First-principles data

[HSE06@PBE] ordered In0.5Al0.5Sb (11-20) surface [No. 156], 8.9 Å film: computed band gap = 1.55 eV
[PBE] Sn2CGe [R3m], (11-20) surface, 4.0 Å film: computed band gap = 0.50 eV
[RPBE] GaNbO4 [C2/m]: computed band gap = 3.59 eV
[HSEsol] InAlO3 (11-20) surface [No. 160], 6.6 Å film: computed band gap = 3.00 eV